Simulation summary

Task: estimate the DFT-r2SCAN result for NbSBr (space group F-43m).
Answer: nearest neighbours (Nb–S) 2.41 Å and nearest neighbours (Nb–Br) 2.83 Å